crystal, case, theory, remark, minimum I(molecule)–H(inhibitor) distance [Å], "z(Hf, precursor) − z(top heavy atom, undisturbed layer) [Å]", sum of the Bader net atomic charges over the adsorbed molecule [e]
clean W(110), "HfI4 adsorbed on a full inhibitor layer of butylphosphonic acid (bound by BuPO3H2 → PC4H10O3* + ½ H2; 5.4 per nm²), less one molecule per cell,, 1.48 nm² supercell", r²SCAN+rVV10, the reference layer relaxed to a lower form, 3.13, 2.9, -0.21